formula, space group, case, method, remark, result
La4Cu3MoO12, P21/m, "(001) surface, ending in O over La2MoO5", r2SCAN, -, E_surf 0.74 J/m²
Ba3Ti2O7, Fmm2, "(010) surface, ending in BaO over TiO2, from the bulk band edges", HSE06, -, ionization energy 4.01 eV
trigonal BaCu₂GeSe₄, "P3₁21, No. 152", Cr_{Cu} center, r2SCAN+rVV10 with HSE06 band edges, -, no. of unpaired e⁻ (charge +1) 4; no. of unpaired e⁻ (charge 0) 5
titanium dioxide, -, "Bᵢ diffusion, anatase, q = +3", HSE06, this method missed its lab check, barrier to long-range migration in 3D 1.02 eV
tetragonal garnet calcium metagermanate, -, "Cr_{Ge} center, at (0, 0.25, 0.12), Wyckoff 4a", r2SCAN with HSE06 band edges, further charges may be stable, emission FWHM at room temperature for electron capture in charge state +2 0.73 eV
cubic Cu₃(AsF₆)F₆(100), "Im-3m, No. 229", "terminated by 2 F over F and, on the other side, terminated by F over Cu₃AsF₈", r2SCAN, "The work function lies outside the usual range, so it may be wrong", mean direction-averaged surface stress (tensile positive) 1.4 N/m
monoclinic palladium sulfate(11-1), "C2/c, No. 15", "terminated by O over SO, from the bulk band edges", r2SCAN, -, electron affinity (EA) 5.86 eV
C4H6N7NaO2, P21/c, self-trapped electron, r2SCAN+rVV10, -, trapping energy 0.52 eV; energy level below the conduction band minimum 1.22 eV; strain energy of the distorted lattice 0.70 eV; activation energy for hopping 0.26 eV
hexagonal Ba₄IrCuZn₂(0001), "P-6m2, No. 187", "terminated by Ba over IrZn and, on the other side, terminated by Ba over CuZn", r2SCAN+rVV10, -, avg. surface energy γs 0.27 J/m²; cleavage energy 34.0 meV Å⁻²; mean direction-averaged surface stress (tensile positive) -0.3 N/m
monoclinic Y₂FeCoGe₂C(20-1), "Cm, No. 8", terminated by Ge over Co, r2SCAN, -, E_vac − EF 4.60 eV
two-layer pseudowollastonite (calcium metasilicate), "C2/c, No. 15", "La_{Ca} center, Wyckoff site 8f, x = 0.09, y = 0.24, z = 0.5", r2SCAN with HSE06 band edges, further charges may be stable, no. of unpaired e⁻ (charge +1) 0.00; no. of unpaired e⁻ (charge 0) 1
monoclinic IGZO, "P2/m, No. 10", "F_{O}-Fᵢ associate, ordered mixed crystal", HSE06, F_i(+1) can rearrange into a lower defect; F_i can rearrange into a lower defect, "pair binding energy (F_{O}• + Fᵢ• -> (F_{O}-Fᵢ)••, positive means attraction) 0.12 eV"
rhombohedral AgMn₃Cr₈S₁₆(10-14), "R3m, No. 160", terminated by AgMn over 4 S and Cr₄S₄, r2SCAN, -, E_vac − EF 4.62 eV
cubic Ti₇TaC₈, "Fm-3m, No. 225", dilute O_{C} center, r2SCAN, with a chemical potential of -1.02 eV for the replaced atom, solution energy relative to the elemental solute -5.36 eV
FePdTeO6, P42nm, "(101) surface, ending in FeO over O, from the bulk band edges", r2SCAN, -, ionization energy 5.86 eV
hexagonal molybdenum disulfide, "P6₃/mmc, No. 194", "Asᵢ diffusion, bulk 2H, q = 0, unpaired electrons: 1", HSE06, "r2SCAN's barrier changed by -0.16 eV from the smaller supercell to the larger, so it may not be converged in the cell's size; By r2SCAN's final energies the form with 3 unpaired electrons is 0.04 eV lower, but its own barrier failed a test", migration energy in the (0 0 1) plane 0.19 eV